Sn2Ge4Si3C3 (No. 8) by PET-OMat-S (machine-learned potential) => speed of sound (longitudinal, polycrystalline) 5.456 km s⁻¹, transverse sound velocity vt of the polycrystalline aggregate 3.079 km s⁻¹, Debye temperature (elastic) 386.4 K
Al9Nb2Ti (No. 69) by PBEsol => speed of sound (longitudinal, polycrystalline) 7.926 km s⁻¹, transverse sound velocity vt of the polycrystalline aggregate 4.966 km s⁻¹, Debye temperature (elastic) 651.2 K
TiCoRuCu (F-43m) by MACE-MPA-0 (machine-learned potential) => speed of sound (longitudinal, polycrystalline) 5.348 km s⁻¹, transverse sound velocity vt of the polycrystalline aggregate 2.463 km s⁻¹, Debye temperature (elastic) 351.2 K
GaInAg2SeTe3 (No. 1) by HSEsol => speed of sound (longitudinal, polycrystalline) 3.499 km s⁻¹, transverse sound velocity vt of the polycrystalline aggregate 1.710 km s⁻¹, Debye temperature (elastic) 184.5 K
cubic antiperovskite Sr3SiO (Pm-3m) by SevenNet-l3i5 (machine-learned potential) => speed of sound (longitudinal, polycrystalline) 4.381 km s⁻¹, transverse sound velocity vt of the polycrystalline aggregate 2.525 km s⁻¹, Debye temperature (elastic) 281.2 K
BaCaTi2O6 (R3) by PBEsol => speed of sound (longitudinal, polycrystalline) 6.576 km s⁻¹, transverse sound velocity vt of the polycrystalline aggregate 3.472 km s⁻¹, Debye temperature (elastic) 492.9 K
Au2PtBa3As3 (No. 155) by HSE12 => speed of sound (longitudinal, polycrystalline) 3.540 km s⁻¹, transverse sound velocity vt of the polycrystalline aggregate 1.966 km s⁻¹, Debye temperature (elastic) 217.3 K
PbGaSc3 (No. 221) by PBEsol => speed of sound (longitudinal, polycrystalline) 4.465 km s⁻¹, transverse sound velocity vt of the polycrystalline aggregate 2.614 km s⁻¹, Debye temperature (elastic) 295.1 K
SnSi4Ge3C2 (No. 44) by PET-MAD-S 1.6 (machine-learned potential) => speed of sound (longitudinal, polycrystalline) 6.449 km s⁻¹, transverse sound velocity vt of the polycrystalline aggregate 3.704 km s⁻¹, Debye temperature (elastic) 473.9 K
Y6C3SeS2 (No. 12) by PBEsol => speed of sound (longitudinal, polycrystalline) 6.341 km s⁻¹, transverse sound velocity vt of the polycrystalline aggregate 3.827 km s⁻¹, Debye temperature (elastic) 474.2 K
Au5Rh3Ta4 (No. 8) by PBEsol => speed of sound (longitudinal, polycrystalline) 4.266 km s⁻¹, transverse sound velocity vt of the polycrystalline aggregate 1.959 km s⁻¹, Debye temperature (elastic) 260.1 K
NiZnScMg (No. 216) by PET-OMat-S (machine-learned potential) => speed of sound (longitudinal, polycrystalline) 5.022 km s⁻¹, transverse sound velocity vt of the polycrystalline aggregate 2.549 km s⁻¹, Debye temperature (elastic) 335.0 K
VTiGe (No. 46) by PBEsol => speed of sound (longitudinal, polycrystalline) 6.809 km s⁻¹, transverse sound velocity vt of the polycrystalline aggregate 4.006 km s⁻¹, Debye temperature (elastic) 540.0 K
Ru2MnNb (No. 123) by PBEsol => speed of sound (longitudinal, polycrystalline) 6.174 km s⁻¹, transverse sound velocity vt of the polycrystalline aggregate 3.267 km s⁻¹, Debye temperature (elastic) 448.6 K
GaSb by PBEsol => speed of sound (longitudinal, polycrystalline) 4.069 km s⁻¹, transverse sound velocity vt of the polycrystalline aggregate 2.342 km s⁻¹, Debye temperature (elastic) 253.3 K; vs expt.: longitudinal speed of sound = 4.26 km/s (298 K), transverse speed of sound = 2.52 km/s, Debye temperature = 266 K (referred to 0 K)
Al6AsP3Sb2 (No. 1) by PBEsol => speed of sound (longitudinal, polycrystalline) 6.003 km s⁻¹, transverse sound velocity vt of the polycrystalline aggregate 3.351 km s⁻¹, Debye temperature (elastic) 388.1 K
ordered KSe0.5S0.5 (No. 186) by optPBE-vdW => speed of sound (longitudinal, polycrystalline) 3.561 km s⁻¹, transverse sound velocity vt of the polycrystalline aggregate 2.046 km s⁻¹, Debye temperature (elastic) 212.2 K
Ni9InSb2 (P-3m1) by PBEsol => speed of sound (longitudinal, polycrystalline) 5.570 km s⁻¹, transverse sound velocity vt of the polycrystalline aggregate 2.964 km s⁻¹, Debye temperature (elastic) 425.8 K
MgNi2Al (Fm-3m) by PET-OMAD-S (machine-learned potential) => speed of sound (longitudinal, polycrystalline) 5.728 km s⁻¹, transverse sound velocity vt of the polycrystalline aggregate 2.783 km s⁻¹, Debye temperature (elastic) 400.7 K
Nb6PtGa (Pm-3) by PET-OMat-S (machine-learned potential) => speed of sound (longitudinal, polycrystalline) 5.026 km s⁻¹, transverse sound velocity vt of the polycrystalline aggregate 2.487 km s⁻¹, Debye temperature (elastic) 319.7 K
PdYLiGe (No. 216) by PET-OMat-S (machine-learned potential) => speed of sound (longitudinal, polycrystalline) 4.558 km s⁻¹, transverse sound velocity vt of the polycrystalline aggregate 2.349 km s⁻¹, Debye temperature (elastic) 302.1 K
Mg3NBi (No. 221) by PET-OMAD-S (machine-learned potential) => speed of sound (longitudinal, polycrystalline) 5.018 km s⁻¹, transverse sound velocity vt of the polycrystalline aggregate 3.009 km s⁻¹, Debye temperature (elastic) 385.5 K
Al2Ga3Sb2As3 (Cm) by PBEsol => speed of sound (longitudinal, polycrystalline) 4.774 km s⁻¹, transverse sound velocity vt of the polycrystalline aggregate 2.736 km s⁻¹, Debye temperature (elastic) 309.5 K, hole effective mass (harmonic mean over directions) 0.110 m0
CsRb2KI4 (Cmmm) by HSE06 => speed of sound (longitudinal, polycrystalline) 2.206 km s⁻¹, transverse sound velocity vt of the polycrystalline aggregate 1.215 km s⁻¹, Debye temperature (elastic) 108.0 K
YScV2O8 (I-4m2) by SG4 => speed of sound (longitudinal, polycrystalline) 7.242 km s⁻¹, transverse sound velocity vt of the polycrystalline aggregate 3.568 km s⁻¹, Debye temperature (elastic) 514.9 K
BiRuNb (No. 216) by PET-OMat-S+D3(BJ) (machine-learned potential) => speed of sound (longitudinal, polycrystalline) 4.516 km s⁻¹, transverse sound velocity vt of the polycrystalline aggregate 2.087 km s⁻¹, Debye temperature (elastic) 256.0 K
ordered GaAs0.8P0.2 (No. 44) by PBEsol => speed of sound (longitudinal, polycrystalline) 5.092 km s⁻¹, transverse sound velocity vt of the polycrystalline aggregate 2.973 km s⁻¹, Debye temperature (elastic) 349.8 K
Mg2SnSiP4 (I-4) by LDA => speed of sound (longitudinal, polycrystalline) 6.095 km s⁻¹, transverse sound velocity vt of the polycrystalline aggregate 3.172 km s⁻¹, Debye temperature (elastic) 376.1 K
IrPtAl4 (C2/m) by PBEsol => speed of sound (longitudinal, polycrystalline) 5.449 km s⁻¹, transverse sound velocity vt of the polycrystalline aggregate 2.934 km s⁻¹, Debye temperature (elastic) 402.0 K
Cu4ZrIn (No. 216) by PET-OMat-S (machine-learned potential) => speed of sound (longitudinal, polycrystalline) 4.386 km s⁻¹, transverse sound velocity vt of the polycrystalline aggregate 1.956 km s⁻¹, Debye temperature (elastic) 266.9 K
WMn2 (No. 12) by PBEsol => speed of sound (longitudinal, polycrystalline) 5.345 km s⁻¹, transverse sound velocity vt of the polycrystalline aggregate 2.593 km s⁻¹, Debye temperature (elastic) 373.7 K
InAg4Y (No. 216) by SevenNet-l3i5 (machine-learned potential) => speed of sound (longitudinal, polycrystalline) 3.379 km s⁻¹, transverse sound velocity vt of the polycrystalline aggregate 1.331 km s⁻¹, Debye temperature (elastic) 163.0 K